DFT results

HSE06 hybrid DFT gives Ti2VS3 (P6_322, no. 182) (remark: doubtful: it includes the strain energy of another functional's geometry) an enthalpy of mixing ΔH_mix from the P63/mmc end members TiS and VS of -0.922 meV atom⁻¹.